Simulation summary

r2SCAN meta-GGA run on orthorhombic Np2AcLiN4 (Cmcm) finished: minimum lithium–nitrogen bond distance d_min = 1.98 Å, minimum neptunium–nitrogen bond distance d_min = 2.26 Å, minimum actinium–nitrogen bond distance d_min = 2.68 Å
r2SCAN meta-GGA run on orthorhombic Ag3Sc (Pmmn) finished: R at λ = 450 nm = 40 %, R at λ = 550 nm = 52 %, R at λ = 633 nm = 58 %, R at λ = 650 nm = 58 %
r2SCAN+rVV10 run on C18H13ClN2O (P-1) finished: N 2p electron count per atom (filled states) = 3.4, centroid of the occupied N 2p PDOS (E_VBM = 0) = -3.71 eV, Cl 3p electron count per atom (filled states) = 5.1, centroid of the occupied Cl 3p PDOS (E_VBM = 0) = -3.34 eV
r2SCAN+rVV10 run on PdTeCl2 (P-1) finished: ⟨q_Bader⟩(Pd) = 0.16 e, ⟨q_Bader⟩(Te) = 0.79 e, ⟨q_Bader⟩(Cl) = -0.47 e
r2SCAN meta-GGA run on orthorhombic ZnPdY (Pnma) finished: enthalpy of formation = -0.77 eV per atom
r2SCAN+rVV10 run on triclinic C31H41ClCuN5O (P1) finished: minimum nitrogen–hydrogen bond distance d_min = 1.03 Å, minimum hydrogen–carbon bond distance d_min = 1.08 Å, minimum nitrogen–carbon bond distance d_min = 1.16 Å, minimum carbon–oxygen bond distance d_min = 1.23 Å, d_NN(C–C) = 1.39 Å, minimum nitrogen–copper bond distance d_min = 1.95 Å
r2SCAN meta-GGA run on tetragonal Sn3Ga2 (I4/mmm) finished: minimum gallium–tin bond distance d_min = 3.08 Å
r2SCAN meta-GGA run on Cs5AlH8 (I-4) finished: r2SCAN gap without SOC = 2.93 eV
r2SCAN+rVV10 run on rhombohedral Bi2PtTe (R-3m) finished: Te 5s electron count per atom (filled states) = 1.9, barycentre of the filled part of the Te 5s band referenced to the Fermi energy = -11.14 eV, Te 5p electron count per atom (filled states) = 4.2, barycentre of the filled part of the Te 5p band referenced to the Fermi energy = -2.68 eV
r2SCAN meta-GGA run on tetragonal GaPt3 (P4/mbm) finished: bulk elastic modulus = 234 GPa
r2SCAN meta-GGA run on tetragonal CuSr2N2 (I4/mmm) finished: volume = 18.3 Å^3/atom
r2SCAN meta-GGA run on ScHfRhIr (F-43m) finished: bulk elastic modulus = 185 GPa
r2SCAN+rVV10 run on monoclinic SnKAsTe3 (P2_1/m) finished: mean K Bader volume = 23.4 Å^3, mean Sn Bader volume = 26.9 Å^3, mean As Bader volume = 20.1 Å^3, mean Te Bader volume = 43.4 Å^3
r2SCAN+rVV10 run on triclinic HfCu2KBr8 (P-1) finished: b-axis electron effective mass = 3.9 mₑ, electron effective mass m_e* at 16° to [10−1] = 14 mₑ, conduction-band effective mass at 25° from the a axis = 49 mₑ
r2SCAN meta-GGA run on tetragonal SnInMg (I4mm) finished: resistivity–mean free path product along the worst axis = 10.3 ×10⁻¹⁶ Ω m²
r2SCAN meta-GGA run on monoclinic Ir4Rh3Cr2 (C2/m) finished: elastic stiffness C44 = 219 GPa, elastic stiffness C55 = 157 GPa, elastic stiffness C66 = 214 GPa, elastic stiffness C15 = 48.2 GPa, elastic stiffness C25 = 5.0 GPa, elastic stiffness C35 = -36.1 GPa
r2SCAN meta-GGA run on orthorhombic SRO (SrRuO3) (Cmcm) finished: site-averaged Ru spin moment (incl. induced contributions) = 1.73 Bohr magnetons
r2SCAN meta-GGA run on tetragonal SnAl2Rh5Y2 (P4/mbm) finished: EFG V_zz (Y) = -5.99 ×10²¹ V/m², quadrupole asymmetry parameter for yttrium = 0.42, EFG V_zz (Al) = -1.53 ×10²¹ V/m², quadrupole asymmetry parameter for aluminum = 0.06, magnitude of the Al quadrupole coupling constant = 5.43 MHz, highest nuclear quadrupole resonance frequency of aluminum = 1.63 MHz
r2SCAN meta-GGA run on monoclinic InPt2Eu2 (C2/c) finished: partial DOS of Eu 5d states at E_F per eV and Eu atom = 0.36, partial DOS of Eu 4f states at E_F per eV and Eu atom = 0.66, partial DOS of Pt 5d states at E_F per eV and Pt atom = 0.18, partial DOS of In 5s states at E_F per eV and In atom = 0.039, partial DOS of In 5p states at E_F per eV and In atom = 0.51
r2SCAN meta-GGA run on orthorhombic Ir2RhLaB2 (Cmmm) finished: Ir 5d electron count per atom (filled states) = 7.8, barycentre of the filled part of the Ir 5d band referenced to the Fermi energy = -3.62 eV, B 2p electron count per atom (filled states) = 2.5, barycentre of the filled part of the B 2p band referenced to the Fermi energy = -4.61 eV
r2SCAN+rVV10 run on CaY5Te6 (C2/m) finished: bare Drude plasma energy = 4.08 eV, minimum unscreened plasma energy over polarizations = 3.63 eV, lowest-energy plasmon = 15.77 eV, localized surface plasmon resonance quality factor −ε_1/ε_2 at 633 nm = 0.31, solar energy absorption of an opaque layer = 46 %, T_vis of a 10 nm film = 80 %
r2SCAN shifted to the HSE06 gap run on CaBiO2At (I4mm) finished: refractive index perpendicular to the c axis at 589 nm = 2.67, real part of the refractive index for E ∥ c at 589 nm = 2.39
r2SCAN meta-GGA run on tetragonal MnCr2 (I4/mmm) finished: elastic stiffness C11 = 222 GPa, elastic stiffness C12 = 20.5 GPa, elastic stiffness C13 = 53.9 GPa, elastic stiffness C33 = 139 GPa, elastic stiffness C44 = 96.0 GPa, elastic stiffness C66 = 86.4 GPa
r2SCAN meta-GGA run on tetragonal Al5FeTi (P4/mmm) finished: ⟨q_Bader⟩(Ti) = 1.01 e, ⟨q_Bader⟩(Fe) = -3.88 e, ⟨q_Bader⟩(Al) = 0.57 e